IrRu in P-6m2, #187 was studied in GAM (remark: doubtful: it includes the strain energy of another functional's geometry), where its ΔE<sub>f</sub> equals -0.01 eV/atom. Pd6AgBi in P4/mmm was studied in HSE06, where its ΔE<sub>f</sub> equals -0.29 eV/atom. Cd<sub>5</sub>S<sub>4</sub>Se in I-4, #82 was studied in r2SCAN, where its ΔE<sub>f</sub> equals -0.78 eV/atom. Zr<sub>7</sub>HfN<sub>4</sub> in P3m1, #156 was studied in r2SCAN, where its ΔE<sub>f</sub> equals -1.35 eV/atom. Cs4Zn3CdAs4 in I-42m was studied in PBEsol, where its ΔE<sub>f</sub> equals -0.41 eV/atom. Within PET-MAD-S 1.6 (machine-learned potential), Na<sub>3</sub>K<sub>3</sub>AsP<sub>2</sub>H<sub>3</sub> in R3, #146 is found to have a ΔE<sub>f</sub> of -0.42 eV/atom. Au<sub>8</sub>Ti in I4/mmm, #139 was studied in r2SCAN, where its ΔE<sub>f</sub> equals -0.11 eV/atom. Within PBEsol, Ga<sub>6</sub>FeY<sub>2</sub> in Fm-3m, #225 is found to have a ΔE<sub>f</sub> of -0.56 eV/atom.